Calculated properties

When Mg<sub>2</sub>Zn<sub>3</sub>S<sub>3</sub>O<sub>2</sub> (space group P1) is calculated with PBEsol, the modulus of rigidity (Hill average) is 31.11 GPa, the modulus of elasticity (Hill average) is 83.59 GPa, the largest normal-mode wavenumber at the simulation cell's Brillouin-zone center is 515.0 1/cm, the enthalpy of mixing ΔH<sub>mix</sub> from the C2 end members Mg<sub>2</sub>Zn<sub>3</sub>O<sub>5</sub> and Mg<sub>2</sub>Zn<sub>3</sub>S<sub>5</sub> is 16.13 meV atom⁻¹, the Voigt-Reuss-Hill Poisson ratio ν<sub>VRH</sub> is 0.343 and the polycrystalline longitudinal elastic wave velocity v<sub>l</sub> is 5.865 km s⁻¹.
When ZrW<sub>2</sub>Cr<sub>2</sub>MoN<sub>6</sub> (space group P312) is calculated with MACE-MPA-0 (machine-learned potential), the modulus of rigidity (Hill average) is 107.8 GPa, the modulus of elasticity (Hill average) is 289.1 GPa, the elastic stiffness c11 is 426.4 GPa, the elastic stiffness c12 is 198.8 GPa, the elastic stiffness c13 is 217.3 GPa and the elastic stiffness c33 is 665.1 GPa.